Simulation summary

According to transition-state theory on r2SCAN+rVV10 (no better than guessing on published processes), the initial uptake of (benzene)(1,3-cyclohexadiene)ruthenium with no inhibitor on bare Ru(0001) versus amorphous TiO2 with 4.1 OH per nm² (precursor at 10 Pa) (remark: this method missed its lab check on sticking probabilities; first steps on ideal surfaces, not a film's selectivity; one patch of a glass that a learned potential made; the limits are for a further step that takes 1 s or no time; this approach missed its lab check on selectivity; uptake on Ru(0001) may be too high; uptake on TiO2 may be too low) has a lower limit of log10 r_uptake(Ru(0001)) − log10 r_uptake(TiO2) at 150 °C of 0.0, a lower limit of log10 r_uptake(Ru(0001)) − log10 r_uptake(TiO2) at 250 °C of 0.5, a lower limit of log10 r_uptake(Ru(0001)) − log10 r_uptake(TiO2) at 350 °C of 1.3, a log10(uptake rate on Ru(0001) / uptake rate on TiO2) at 150 °C, upper limit of 3.8, a log10(uptake rate on Ru(0001) / uptake rate on TiO2) at 250 °C, upper limit of 6.8 and a log10(uptake rate on Ru(0001) / uptake rate on TiO2) at 350 °C, upper limit of 8.9.